Ba8CaAu4 (#12) | r2SCAN | electronic DOS at the Fermi energy: 0.85 per eV per atom
Ca2Mg3Ag4 (#64) | r2SCAN | electronic DOS at the Fermi energy: 0.47 per eV per atom
BaPt2ZnSn (#119) | r2SCAN | electronic DOS at the Fermi energy: 0.51 per eV per atom
MgRh14Cu (#123) | r2SCAN | electronic DOS at the Fermi energy: 1.32 per eV per atom
V3Mn (#63) | r2SCAN | electronic DOS at the Fermi energy: 0.91 per eV per atom
Y3Co13B2 (#191) | r2SCAN | electronic DOS at the Fermi energy: 0.91 per eV per atom
Mg17CoAl11 (#8) | r2SCAN | electronic DOS at the Fermi energy: 0.34 per eV per atom
La6SbAs3S2 (#12) | r2SCAN+rVV10 | electronic DOS at the Fermi energy: 0.32 per eV per atom